{"formula": "RaSiN2", "sg": "I-42d", "xc": "r2SCAN+D4", "net spin moment [Bohr magnetons per atom]": 0.0}